Calculated properties

Formula, Symmetry, Method, Result
Ti4MoNi3, No. 65, r2SCAN, density 6.89 g/cm³; cohesive energy 5.09 eV/atom; states at Fermi level 0.881 per eV per atom
LaWO5, P-1, r2SCAN+rVV10, density 7.42 g/cm³; energy above competing phases 97 meV/atom; cohesive energy 6.60 eV/atom